With DFT (r2SCAN), we obtain for NaFeS<sub>3</sub> (space group R-3) (biaxially strained by +1% in the (0001) plane) a lowest optical phonon at the zone centre (negative if imaginary) of 81.65 cm⁻¹. Calculations on LiGeN (space group P6<sub>3</sub>mc) with hybrid DFT (HSE06) yield a volume of 12.0 Å³ per atom.